{"formula": "K6AsBi", "sg": "P-6m2", "case": "(11-20) surface, 14.9 Å film", "xc": "r²SCAN+D3(BJ)+SOC", "remark": "doubtful: it includes the strain energy of another functional's geometry", "surface energy [J/m²]": 0.34}
{"formula": "(001)-oriented Ti5C4O surface", "sg": "No. 71", "case": "film 22.8 angstroms in thickness", "xc": "HSE06", "remark": "doubtful: it includes the strain energy of another functional's geometry", "surface energy [J/m²]": 3.66}
{"formula": "(11-20)-oriented ZnCd4SSe4 surface", "sg": "No. 160", "case": "film 6.3 angstroms in thickness", "xc": "GGA-PBEsol", "surface energy [J/m²]": 0.37}
{"formula": "(010)-oriented GaCuV2 surface", "sg": "No. 11", "case": "film 9.4 angstroms in thickness", "xc": "PET-MAD-S 1.6 (machine-learned potential)", "surface energy [J/m²]": 2.07}